Calculated properties

Crystal & System & Functional & Result \\
\hline
first transition state in the aqueous oxidation of the Ge-Si bond of GeH(SiH3)(OH)-SiH3 (a cluster model of SiGe) by H2O2 with F⁻ & 3 further explicit waters, etchant at 1 mol/L, its parts already together, multistep oxidation; at this point: Si-O forms and H transfer & ωB97M-V/SMD//B3LYP-D4 & Wiberg bond order (WBO) of the germanium–silicon bond to the leaving group 0.94; net atomic charge of the germanium centre from intrinsic atomic orbitals 0.43 e; charge of the departing Si atom in the intrinsic atomic orbital basis 0.55 e \\
the second transition state in the aqueous cleavage of the Ge-Si bond of Ge(SiH3)(OH)F-SiH3 (a cluster model of SiGe) by HF & 3 further explicit waters, etchant at 1 mol/L, associative path; at this point: Ge-Si breaks & ωB97M-V/SMD//B3LYP-D4 & Wiberg bond order (WBO) of the germanium–silicon bond to the leaving group 0.08; net atomic charge of the germanium centre from intrinsic atomic orbitals 1.40 e; charge of the departing Si atom in the intrinsic atomic orbital basis -0.26 e \\
first intermediate in the aqueous cleavage of the Ge-Si bond of GeH3-SiH3 (a cluster model of SiGe) by F⁻ with NH4⁺ & 3 further explicit waters, etchant at 1 mol/L, its parts already together, direct path with no adduct; at this point: with the bond broken and a new group on the center & ωB97M-V/SMD//B3LYP-D4 & Wiberg bond order (WBO) of the germanium–silicon bond to the leaving group 0.06; net atomic charge of the germanium centre from intrinsic atomic orbitals 0.83 e; charge of the departing Si atom in the intrinsic atomic orbital basis -0.24 e; Wiberg bond index (WBI) for the new Ge-F bond 0.52 \\
transition state in the aqueous oxidation of the Ge-Si bond of GeH3-SiH3 (a cluster model of SiGe) by H2O2 with HCl & 3 further explicit waters, etchant at 1 mol/L, its parts already together, one-step oxidation; at this point: Ge-O forms, Si-O forms, Ge-Si breaks, O-O breaks and 2 H transfers & ωB97M-V/SMD//B3LYP-D4 & Wiberg bond order (WBO) of the germanium–silicon bond to the leaving group 0.83; net atomic charge of the germanium centre from intrinsic atomic orbitals 0.17 e; charge of the departing Si atom in the intrinsic atomic orbital basis 0.61 e; Ge-O Wiberg bond order (forming bond) 0.11 \\
transition state in the aqueous cleavage of the Ge-Si bond of GeH2-Si on an edge of a ten-atom cage cut from silicon and capped with H, as on a (100) face, with Si elsewhere (a cluster model of SiGe) by HF2⁻ & 3 further explicit waters, etchant at 1 mol/L, direct path with no adduct; at this point: Ge-F forms, Ge-Si breaks and H transfer & ωB97M-V/SMD//B3LYP-D4 & Wiberg bond order (WBO) of the germanium–silicon bond to the leaving group 0.06; net atomic charge of the germanium centre from intrinsic atomic orbitals 0.69 e; charge of the departing Si atom in the intrinsic atomic orbital basis -0.18 e; Ge-F Wiberg bond order (forming bond) 0.53 \\
intermediate in the aqueous oxidation of the Ge-Si bond of Ge(OH)2-Si on an edge of a ten-atom cage cut from silicon and capped with H, as on a (100) face, with Si elsewhere (a cluster model of SiGe) by peracetic acid & 3 further explicit waters, etchant at 1 mol/L, multistep oxidation; at this point: with the bond whole & ωB97M-V/SMD//B3LYP-D4 & Wiberg bond order (WBO) of the germanium–silicon bond to the leaving group 0.83; net atomic charge of the germanium centre from intrinsic atomic orbitals 0.77 e; charge of the departing Si atom in the intrinsic atomic orbital basis 0.39 e \\
first transition state in the aqueous oxidation of the Ge-Si bond of GeH(SiH3)(OH)-SiH3 (a cluster model of SiGe) by peracetic acid with HF & 3 further explicit waters, etchant at 1 mol/L, its parts already together, multistep oxidation; at this point: Si-O forms and 3 H transfers & ωB97M-V/SMD//B3LYP-D4 & Wiberg bond order (WBO) of the germanium–silicon bond to the leaving group 0.92; net atomic charge of the germanium centre from intrinsic atomic orbitals 0.41 e; charge of the departing Si atom in the intrinsic atomic orbital basis 0.54 e \\